First-principles data

Calculations on IrH(PF3)2 adsorbed on Al/Ir-terminated IrAl(110) with optB88-vdW//rev-vdW-DF2 (remark: the same calculation in rev-vdW-DF2 missed its lab check) yield an E_form using solid Ir and HF, PH3 and H2 gases as references of -5.82 eV. With RPBE//rev-vdW-DF2, we obtain for [Ru(cyclo-CCHCHCHCH)(C2H5)(CO)2] adsorbed on the (10-11) surface of ruthenium (remark: the same calculation in rev-vdW-DF2 missed its lab check; a ligand is bound by another atom than usual; a pose with a barely broken bond is lower; some starts fell apart, so it may be short-lived) an E_form using solid Ru and CH4, H2O and H2 gases as references of 10.85 eV. Calculations on amorphous indium gallium oxide (In:Ga = 1:1 in atomic ratio) with interstitial oxygen (site of a peroxide dumbbell at defect charge 0, one O lying 1.91 Å from Ga and 2.34 Å from In, its partner 2.13 and 2.28 Å from two In atoms, Fermi level at EC, half of one O2 molecule as reference) with r²SCAN (remark: a learned potential made the glass; not checked against measurements, and a related check on crystals missed; one site in one model; includes a lasting rearrangement of the glass) yield an energy required to form the defect in charge state 0 of 0.71 eV and an energy required to form the defect in charge state -2 of -1.37 eV. Calculations on interstitial H near SiO2 on Si-strained Si0.75Ge0.25(110) (0.6 Å into the Si0.75Ge0.25 from interface 2, bonded to 2 Si at charge +1, bonded to 1 Si at charge -1, Fermi level at the VBM of Si0.75Ge0.25, against H2 molecules) with HISS (remark: one site in one model; not checked against measurements) yield a formation energy of the +1 charge state of 0.76 eV, a formation energy of the 0 charge state of 1.55 eV and a formation energy of the -1 charge state of 2.14 eV. Calculations on SiHCl2 on the Si-terminated (110) surface of Mo5Si3 with r²SCAN+rVV10//rev-vdW-DF2 (remark: the same calculation in rev-vdW-DF2 missed its lab check) yield a formation energy relative to HCl(g), SiH4(g) and H2(g) of -3.31 eV. With RPBE//rev-vdW-DF2, we obtain for Ru(CO)3 on the Al-terminated (100) surface of RuAl (remark: the same calculation in rev-vdW-DF2 missed its lab check) an E_form using solid Ru and CH4, H2O and H2 gases as references of 3.94 eV. With rev-vdW-DF2, we obtain for Ti(N(CH3)2)2(NH3)Cl2 adsorbed on N/Ti-terminated TiN(100) (remark: this method missed its lab check) an E_form (ref. Ti(s), CH4(g), NH3(g), HCl(g), H2(g)) of -4.24 eV. Calculations on a neutral Ti vacancy defect in hexagonal B2Ti (space group P6/mmm) with RPBE on r²SCAN geometries (remark: not checked against measurements; may not be converged with the cell's size) yield a defect formation energy with the Ti chemical potential set to bulk Ti of 4.92 eV. With DD-PBE0, we obtain for amorphous indium zinc oxide (In:Zn = 5:1 in atomic ratio) with interstitial chlorine (site where it relaxes to chloride at q = -1, with Cl–In bonds of 2.45 and 2.56 Å, Fermi level at the CBM, referenced to ½Cl2) (remark: a learned potential made the glass; not checked against measurements; one site in one model) an energy required to form the defect in charge state -1 of -0.56 eV. With r²SCAN+rVV10//rev-vdW-DF2, we obtain for BCl adsorbed on the Rh (211) facet (remark: the same calculation in rev-vdW-DF2 missed its lab check; the slab's lower magnetic state isn't used) a formation energy relative to BH3(g), HCl(g) and H2(g) of -3.42 eV. With RPBE//rev-vdW-DF2, we obtain for N(CH3)2 on the Si-precovered (14.5 atoms nm⁻²), Si-terminated tetragonal MoSi2(112) surface (simulation cell of 1.65 nm² in the surface plane) (remark: the same calculation in rev-vdW-DF2 missed its lab check on clean surfaces; the surface itself rearranges; the search may have missed a lower arrangement of the layer) a formation energy relative to CH4(g), NH3(g) and H2(g) of 1.64 eV. Calculations on adsorbed SiCH2CHCH2 on the Si-terminated (011) facet of IrSi (axes chosen so that b < a < c) with RPBE//rev-vdW-DF2 (remark: the same calculation in rev-vdW-DF2 missed its lab check) yield a formation energy relative to CH4(g), SiH4(g) and H2(g) of 2.21 eV. Calculations on interstitial O in amorphous In-Ga oxide (In:Ga = 2:1) (at a site where it rests at charge 0 as a peroxide ion, with O bonded to Ga at 1.96 Å, Ga at 2.23 Å, and O bonded to Ga at 1.96 Å, In at 2.28 Å, Fermi level at the conduction band minimum, against ½O2) with HISS (remark: a learned potential made the glass; not checked against measurements, and a related check on crystals missed; a single hole may be bound too weakly; one site in one model) yield an energy required to form the defect in charge state -1 of 0.23 eV. With HISS, we obtain for interstitial hydrogen close to the interface of SiO2 with the (001) face of silicon (model 2) (0.1 Å into the Si from interface 2, bonded to 2 Si at charge +1, bonded to 1 Si at charge -1, Fermi level at the VBM of Si, against H2 molecules) (remark: one site in one model; includes a wider rearrangement of the stack; not checked against measurements) a formation energy of the +1 charge state of -0.23 eV. Calculations on a neutral Ta vacancy in Ta2N (space group P-31m) with optB86b-vdW on r²SCAN geometries (remark: not checked against measurements) yield a defect formation energy with the Ta chemical potential set to bulk Ta of 2.67 eV. Calculations on BC adsorbed on the Ir (111) facet with rev-vdW-DF2 (remark: this method missed its lab check) yield a formation energy relative to BH3(g), CH4(g) and H2(g) of 0.27 eV. With HSE06 (relaxed in HSE06), we obtain for one N atom replacing one O atom in amorphous Ga-Zn oxide (Ga:Zn atomic ratio 2:1) (O site originally coordinated by two Ga (1.84, 1.88 Å) and one Zn (1.96 Å), Fermi level at the CBM, referenced to ½N2 and ½O2) (remark: a learned potential made the glass; not checked against measurements, and a related check on crystals missed; one site in one model) an energy required to form the defect in charge state +1 of 6.43 eV, an energy required to form the defect in charge state 0 of 4.86 eV and an energy required to form the defect in charge state -1 of 3.09 eV. With PBEsol on r²SCAN geometries, we obtain for a neutral C vacancy in NbC (space group Fm-3m) (remark: not checked against measurements; the ideal crystal is unstable in this method) a formation energy with μC = μC(diamond) of -0.06 eV. With HSE, we obtain for nitrogen substituting for oxygen in amorphous Ga2O3 (for EF at the conduction band minimum and ½N2 and ½O2 reservoirs, at the oxygen site formerly bound to gallium at 1.90, 1.90 and 1.98 Å) (remark: a learned potential made the glass; not checked against measurements, and a related check on crystals missed; one site in one model) an energy required to form the defect in charge state +1 of 6.85 eV and an energy required to form the defect in charge state -1 of 2.92 eV. Calculations on OSiO on the Si-terminated (111) surface of C54-phase TiSi2 with rev-vdW-DF2 (remark: this method missed its lab check) yield a formation energy relative to H2O(g), SiH4(g) and H2(g) of -2.21 eV. With HISS, we obtain for oxygen interstitial in a-In2O3 (at a site where it rests at charge 0 as a peroxide ion, with O bonded to In at 2.24 Å, In at 2.37 Å, In at 2.47 Å, and O bonded to In at 2.28 Å, In at 2.29 Å, In at 2.31 Å, Fermi level at the conduction band minimum, against ½O2) (remark: a learned potential made the glass; not checked against measurements, and a related check on crystals missed; one site in one model) an energy required to form the defect in charge state 0 of 0.51 eV and an energy required to form the defect in charge state -2 of -1.14 eV. With RPBE//rev-vdW-DF2, we obtain for Hf(NH2)Br on the mixed hafnium/nitrogen-terminated HfN (100) surface (remark: the same calculation in rev-vdW-DF2 missed its lab check; the program warned about an electronic state) an E_form using solid Hf and HBr, NH3 and H2 gases as references of -2.45 eV. Calculations on interstitial F in amorphous In-Ga-Zn oxide (In:Ga:Zn = 4:2:3) (at a site where it rests at charge -1 as a fluoride ion, with F bonded to In at 2.25 Å, In at 2.31 Å, In at 2.47 Å, Fermi level at the conduction band minimum, against ½F2) with HSE (remark: a learned potential made the glass; not checked against measurements; one site in one model) yield an energy required to form the defect in charge state -1 of -3.15 eV. With optB88-vdW//rev-vdW-DF2, we obtain for the Mo2N(001) slab (β phase, Mo/N termination) with Mo(NH3)F3 adsorbed (remark: the same calculation in rev-vdW-DF2 missed its lab check) an E_form using solid Mo and HF, NH3 and H2 gases as references of -4.81 eV. With RPBE//rev-vdW-DF2, we obtain for CHCHCHCHCHCHCHC on Al-terminated θ-CuAl2(001) (remark: the same calculation in rev-vdW-DF2 missed its lab check) a reaction energy of formation from gaseous CH4 and gaseous H2 of 10.64 eV. With RPBE//rev-vdW-DF2, we obtain for CH2NC(CH3)NCH2 adsorbed on Ni-terminated δ-Ni2Si(100) (axes b < a < c) (remark: the same calculation in rev-vdW-DF2 missed its lab check) a formation energy relative to CH4(g), NH3(g) and H2(g) of 6.38 eV. With HISS, we obtain for one F atom replacing one O atom in amorphous In-Zn oxide (In:Zn atomic ratio 1:2) (O site with original O–Zn bond lengths of 1.88, 1.92, 1.94 and 2.12 Å, EF at the CBM, referenced to ½F2 and ½O2) (remark: a learned potential made the glass; not checked against measurements; one site in one model) an energy required to form the defect in charge state +1 of -1.04 eV and an energy required to form the defect in charge state -1 of 1.05 eV. Calculations on SiF2N(CH3)2 on the Si-terminated (10-12) surface of NbSi2 with r²SCAN+rVV10//rev-vdW-DF2 (remark: the same calculation in rev-vdW-DF2 missed its lab check) yield a formation energy relative to CH4(g), NH3(g), SiH4(g), HF(g) and H2(g) of -2.75 eV. Calculations on TiHBr3 adsorbed on an aluminum-terminated γ-TiAl(110) slab with RPBE//rev-vdW-DF2 (remark: the same calculation in rev-vdW-DF2 missed its lab check) yield a formation energy, ΔE_form, using solid Ti, HBr gas and H2 gas as references of -5.05 eV. Calculations on SiCl adsorbed on the Mo (111) facet with rev-vdW-DF2 (remark: this method missed its lab check) yield a formation energy relative to SiH4(g), HCl(g) and H2(g) of -2.71 eV. With HSE, we obtain for V_O containing one H in amorphous In_1Ga_1Zn_2O_x (chemical potentials from (1/2)O2 and (1/2)H2, EF at the CB edge, mean value for 3 sites with 1 In/2 Zn coordination) (remark: a learned potential made the glass; not checked against measurements) an energy required to form the defect in charge state +1 of 2.81 eV. Calculations on interstitial O2 in an amorphous In–Ga–Zn oxide with atomic ratio In:Ga:Zn = 3:1:1 (site-averaged next to voids, Fermi level at Ec, reference state: gaseous O2) with HSE06 (relaxed in HSE06) (remark: a learned potential made the glass; not checked against measurements, and a related check on crystals missed; without dispersion) yield an energy required to form the defect in charge state 0 of 0.95 eV, an energy required to form the defect in charge state -1 of 0.60 eV and an energy required to form the defect in charge state -2 of 0.49 eV.